Simulation summary

formula  space group  case  functional  remark  result
Mg8CrIr7F48  R-3, no. 148  -  HSE06  -  cell volume per atom 13.2 Å³/atom
AgMg2InTe4  I-42m, no. 121  neutral silver-site vacancy (V_Ag), Ag-rich limit  r2SCAN+rVV10  -  E_form 1.10 eV
Ti2SnO6  P42/mnm  -  r2SCAN  -  crystal density 5.22 g/cm³; energy relative to competing phases 39 meV atom⁻¹; atomization energy per atom 6.08 eV/atom
Hf2TaRu5B2  P4/mbm, no. 127  -  r2SCAN  -  calculated E_gap 0.00 eV
Sc5Ge2Te2  Cmce, no. 64  -  r2SCAN  the magnetic order is undecided  net magnetization 0.23 Bohr magnetons per atom
LaRuGe  P4/nmm  -  r2SCAN  -  average surface energy of the equilibrium crystal shape 0.78 J/m2; fractional area of the dominant set of symmetry-equivalent faces on the Wulff polyhedron 51 %; flatness of the minimum-surface-energy crystal shape 2.62; elongation of the equilibrium crystal habit 1; sphericity of the Wulff shape 0.80; ΔEf (5 nm particle) -0.580 eV/atom
La5InSe4  I4/m, no. 87  -  r2SCAN+rVV10  -  G 35 GPa; Young's modulus 88 GPa
tetragonal Mo2B  I4/mcm  (001) surface  the study of adsorption in HSE06+D4 (starting from r2SCAN's structures)  -  H* adsorption energy ΔE_ads (hybrid DFT, HSE06+D4) -1.21 eV; N* adsorption energy ΔE_ads (hybrid DFT, HSE06+D4) -2.49 eV; ΔE_H* − ΔE_N* at the HSE06-D4 level 1.28 eV
PtSnS  P213, no. 198  -  HSE06  -  net magnetization 0.00 Bohr magnetons per atom
Sc5Hf3N8  R-3m, no. 166  -  PBEsol  -  G 181 GPa; Young's modulus 434 GPa
Y6Ir2O  P21/c  -  r2SCAN  the magnetic order is undecided  largest local moment 0.01 μ_B; volume magnetization μ0M 0.02 T; abs(P(EF)) 2 %
Ni-lizardite (Ni3Si2O5(OH)4)  -  -  r2SCAN  -  crystal density 3.58 g/cm³; energy relative to competing phases -12 meV atom⁻¹; atomization energy per atom 5.01 eV/atom
hexagonal antiperovskite Ba3BiN  -  -  r2SCAN  -  cell volume per atom 34.4 Å³/atom
Zn3Al2Te6  C2  -  r2SCAN  -  bulk modulus 39 GPa
smirnite (Bi2O2(TeO3))  -  -  G₀W₀@r2SCAN (with r2SCAN's spin-orbit coupling added)  -  calculated minimum direct band gap (G0W0+SOC) 3.53 eV; calculated Eg,dir − Eg (G0W0+SOC) 0.00 eV
TaIrTe4  Pmn21  -  r2SCAN+rVV10  -  G 19 GPa; Young's modulus 50 GPa